First-principles data

## hydroxylated α-cristobalite SiO$_2$(101) (single silanols, 4.9 OH/nm²), band of the bend of OH bonded to Hf and Si (one mode per cell) at the reacting site after the step O-HfCl3* + Me2NNH2 → O-HfCl2(NHNMe2)* + HCl (earlier: HfCl4 binds at O-H and loses Cl as HCl), 1.6 nm² supercell
DFT-PBEsol results
remark: not checked against measurements; the product may have lower forms; rough, from few k-points
infrared intensity (per cell, summed over both in-plane directions): 340 km/mol

## β-Si3N4(0001) with 6.0 NH2 and 6.0 NH per nm², band of the Hf-N stretch of N bonded to two C and Hf (mixed with the rock of CH3 bonded to N; one mode per cell) at the reacting site after the step N-H* + Hf(NMe2)4 → N-Hf(NMe2)3* + HNMe2, 1.5 nm² cell
rev-vdW-DF2 results
remark: not checked against measurements; the product may have lower forms; less sure, as it couples to atoms that were held
infrared intensity (per cell, field normal to the surface): 2.3 km/mol